Simulation summary

RPBE run on Zn3SeTe2 (space group P3m1) finished: directionally averaged hole effective mass (harmonic mean) = 0.218 m0
PBE+D3(BJ) run on Sn2MgO3 (space group C2/m) (remark: doubtful) finished: directionally averaged hole effective mass (harmonic mean) = 0.621 m0
PBEsol run on ordered MgS0.25Se0.25Te0.5 (space group Pmm2) (remark: doubtful) finished: directionally averaged hole effective mass (harmonic mean) = 0.702 m0
LDA run on ordered In0.4Ga0.2Al0.4P (space group R3m) finished: directionally averaged hole effective mass (harmonic mean) = 0.223 m0
r2SCAN run on ordered LiSe0.5S0.5 (space group P63mc) finished: directionally averaged hole effective mass (harmonic mean) = 0.804 m0, ΔE_mix vs. P63/mmc LiS and P63/mmc LiSe = 14.80 meV per atom
PBE run on SnHfSr2O6 (space group I4/m) (remark: doubtful) finished: directionally averaged hole effective mass (harmonic mean) = 2.104 m0
r2SCAN run on HgCdMgTe3 (space group C222) finished: directionally averaged hole effective mass (harmonic mean) = 0.226 m0, ΔE_mix vs. I-4m2 MgHg2Te3 and I-4m2 MgCd2Te3 = 1.813 meV per atom
vdW-DF run on SnGe2SeTe2 (space group P3m1) (remark: doubtful) finished: directionally averaged hole effective mass (harmonic mean) = 0.132 m0
revPBE+D3(BJ) run on ordered AlP0.4As0.6 (space group Cm) finished: directionally averaged hole effective mass (harmonic mean) = 0.295 m0
PBE run on Al3In3Sb2P2As2 (space group Cm) finished: directionally averaged hole effective mass (harmonic mean) = 0.124 m0
PBE+D3(BJ) run on ordered W0.5Mo0.5Se2 (space group Pmma), 2D sheet, layer count 2 finished: directionally averaged hole effective mass (harmonic mean) = 1.280 m0
r2SCAN run on InSc4GaN6 (space group Cmmm) (remark: doubtful) finished: directionally averaged hole effective mass (harmonic mean) = 0.506 m0